Simulation summary

Crystal	System	Method	Remark	ΔE<sub>seg</sub> (reference: same defect in bulk WSi<sub>2</sub>, negative = segregation favored) [eV]
diffusion of the Si vacancy along the coincidence interface of tetragonal WSi2(110) with Si-terminated 3C-SiC(111)	matched at 4:9 surface cells, rotated by 0.2°, SiC strained by -1.7% and -2.5%	DFT-PBEsol	the same calculation in r2SCAN missed its lab check; an idealized interface	-0.20